ordered Cd₀.₅Hg₀.₅S [No. 33], substitutional phosphorus on the sulfur site (site 2 of 2), 1 in 16 by r2SCAN meta-GGA -> substitutional energy 2.06 eV
NiCo₃Ti₈ [No. 12] by DFT (PBEsol) (remark: doubtful: it relaxed to a cell whose proportions differ from the given one's by over 8%) -> atomic volume 13.8 A^3/atom
Cu2CdGeS4 [I-42m], (100) surface, 10.9 Å film by r2SCAN meta-GGA -> IP 6.00 eV
chromium (001) surface [No. 223], 8.4 Å film by r2SCAN meta-GGA -> average distance from each atom to its closest neighbor 2.306 Å, film thickness (nucleus to nucleus) 6.648 Å, shortest interatomic contact 2.194 Å
Ga₄Zn₃PtSr₂ [No. 115], neutral strontium monovacancy, 30-atom cell by optB88-vdW -> DOS near EF (about ±0.4 eV) 0.436 states/eV per atom
InMnGaF6 [P312], (11-20) surface, 10.9 Å film by r2SCAN+rVV10 -> electron affinity (EA) 2.80 eV
Al₃Cu₂Ag₃ (112̄0) surface [No. 160], 5.7 Å film by BEEF-vdW -> calculated Eg 0.00 eV
MoMg₃N₄ [No. 12], neutral magnesium monovacancy (site 2 of 2), 48-atom cell, from the pure elements by OFR2 (remark: doubtful: it includes the strain energy of another functional's geometry) -> ΔEf 6.02 eV
VSnS2Se2 [Cm] by r2SCAN+D3(BJ) -> unit cell dimension a 13.32 Å, unit cell dimension b 3.541 Å, lattice parameter c 6.395 Å
Ag₃AuSc₂ [No. 99] by r2SCAN meta-GGA -> unit cell dimension a 3.540 Å, lattice parameter c 8.851 Å, mass per unit volume 9.140 g/cm^3, average distance from each atom to its closest neighbor 2.873 Å, average bond length from Au to its 10 closest atoms 2.908 Å
Zn₁₁HfMg [No. 2], substitutional silver on the zinc site (site 5 of 7), 1 in 22 by r2SCAN meta-GGA -> unit cell dimension a 5.273 Å, unit cell dimension b 6.584 Å, lattice parameter c 6.694 Å, average distance from the dopant site to its 12 nearest neighbors 2.795 Å, per-atom volume change ΔV/V0 1.091 %
Sb₃AsSe₆ [No. 11], 2D slab, 1 layer by rVV10 -> formation enthalpy -0.09 eV per atom
FeMnCaSi₂ (100) surface [No. 119], 3.8 Å film by HISS (remark: doubtful) -> net magnetization 1.38 μB/atom
PuRb₂Cl₆ (101̄0) surface [No. 164], 18.8 Å film by DFT (PBEsol) -> electron affinity (EA) 4.85 eV
Al₆Zn₂Ni [No. 157], neutral aluminum monovacancy (4-fold site), 27-atom cell by DFT (PBEsol) -> DOS near EF (about ±0.4 eV) 0.378 states/eV per atom
In₂RuMg [No. 63] by DFT (PBEsol) (remark: without LO-TO splitting) -> maximum zone-center phonon frequency (no LO-TO splitting) 237 cm⁻¹
Ga₆CoBa [No. 123], substitutional zinc on the gallium site (next to 5 Ga), 8.33% Zn by r2SCAN meta-GGA -> unit cell dimension a 4.301 Å, lattice parameter c 8.223 Å, average distance from the dopant site to its 5 nearest neighbors 2.607 Å, per-atom volume change ΔV/V0 -0.439 %
AuCu3-type Pb₃U [No. 221] by DFT (PBEsol) (remark: not the ground state) -> unit cell dimension a 4.738 Å, mass per unit volume 13.42 g/cm^3, average distance from each atom to its closest neighbor 3.350 Å, shortest interatomic contact 3.350 Å [experiment: a = 4.792 Å (L12, X-ray powder diffraction), density 12.93 g/cm³ (L12, X-ray density, X-ray powder diffraction)]
Cs4Tl2Rh2BrCl11 [Pm], close pair by r2SCAN+SOC -> calculated largest spacing between adjacent energy levels near the Fermi level 1.608 eV, calculated energy gap between occupied and unoccupied states 1.608 eV
CaB₂SnO₆ [No. 148], neutral hydrogen in an interstitial position, 40-atom cell by r2SCAN meta-GGA -> total magnetic moment per cell 1 μB
BaAu3Si [P4/nmm] by AM05 -> calculated Eg 0.00 eV
GaCoRhMn (110) surface [No. 216], 4.1 Å film by MACE-MPA-0 (machine-learned potential) -> surface energy 1.71 J m-2
In₃NiRh₂Mg₃ [No. 189] by DFT (PBEsol) (remark: doubtful: the k-mesh, or the interpolation on it, may be too coarse) -> DOS near EF (about ±0.2 eV) 0.404 states/eV per atom
HgCaBr₂ [No. 166] by DFT (PBEsol) -> effective mass of electrons 0.32 m0
Al₃Ag₅ [No. 12], neutral silver monovacancy (site 3 of 3), 24-atom cell, Ag-rich by HSE06 hybrid DFT (remark: doubtful: it includes the strain energy of another functional's geometry) -> ΔEf 0.65 eV
H₂MnOCl₂ [No. 62] by DFT (PBEsol) -> net magnetization 0.83 μB/atom
SnTiS₄ [No. 17], neutral sulfur-on-tin antisite defect, 24-atom cell by evGW0@r2SCAN -> calculated largest spacing between adjacent energy levels near the Fermi level 2.302 eV, calculated energy gap between occupied and unoccupied states 2.302 eV
ZnAu₂Ca₂, (100)-oriented slab, about 11 Å thick (on the ordered crystal's own axes), with Sr for the outermost Ca by DFT (PBEsol) (remark: doubtful) -> DOS near EF (about ±0.2 eV) 0.467 states/eV per atom
ordered CsKTe₀.₅Se₀.₅ [No. 74] by r2SCAN meta-GGA -> harmonic mean of the directional hole effective masses 1.736 m0, shear modulus (VRH average) 5.28 GPa, Young's modulus (Voigt–Reuss–Hill average) 14.09 GPa, CsKSe–CsKTe mixing energy (P4/nmm endmembers as reference) 8.862 meV/atom, Hill-averaged Poisson ratio 0.335, aggregate compressional wave velocity VP 2.480 km/s
Sr2IrAuIn4 [Amm2], (010) surface, 4.5 Å film by r2SCAN meta-GGA -> average distance from each atom to its closest neighbor 2.780 Å, film thickness (nucleus to nucleus) 2.809 Å, shortest interatomic contact 2.624 Å
FeCo5 [P-3m1], (10-10) surface, 13.6 Å film by HSE06 hybrid DFT (remark: doubtful: the cells may differ in a second way, such as a distortion that only some of them made, so their differences needn't come from the stated change) -> net magnetization 2.03 μB/atom
Ni₆Fe₆CoMn₃ [No. 107] by HSE03 -> net magnetization 2.24 μB/atom